{"formula": "In2GaP3", "sg": "Cmc2_1", "xc": "PBE", "calculated bandgap energy [eV]": 0.81}
{"formula": "Pb2ScTaS6", "sg": "C2/m", "xc": "PBE", "calculated bandgap energy [eV]": 0.64}
{"formula": "ordered CuTe0.5Se0.5", "sg": "P-6m2", "xc": "HSEsol+SOC", "calculated bandgap energy [eV]": 0.00}
{"formula": "BaPbZr2O6", "sg": "Pmm2", "case": "(100) biaxial strain, ε∥ = +3%, ε⊥ = 0", "xc": "HSE06", "calculated bandgap energy [eV]": 4.81}
{"formula": "CsInMoWO8", "sg": "P3m1", "xc": "HSEsol", "calculated bandgap energy [eV]": 5.67}
{"formula": "Sc4InAl2GaN8", "sg": "P2/m", "case": "+1% [010] uniaxial strain", "xc": "PBEsol", "calculated bandgap energy [eV]": 0.82}
{"formula": "ordered Sn0.5Si0.5O2", "sg": "Cmmm", "xc": "GW (G0W0@PBE)", "calculated bandgap energy [eV]": 4.32}
{"formula": "InAlO3", "sg": "P6_3/mmc", "case": "-0.5% isotropic strain within the (0001) plane", "xc": "GW (G0W0@PBE)", "calculated bandgap energy [eV]": 4.15}
{"formula": "KMgSb", "sg": "P4/nmm", "case": "-4.5% isotropic strain within the (001) plane", "xc": "HSE06@PBE", "calculated bandgap energy [eV]": 2.11}
{"formula": "BaSrRuTiO6", "sg": "F-43m", "xc": "HSEsol", "calculated bandgap energy [eV]": 0.00}
{"formula": "YSc4N5", "sg": "Immm", "case": "+3% isotropic strain within the (001) plane", "xc": "PBE", "calculated bandgap energy [eV]": 0.00}
{"formula": "Ti5MoN6", "sg": "C2/m", "case": "-2.4% uniaxial strain along [001]", "xc": "SCAN", "calculated bandgap energy [eV]": 0.00}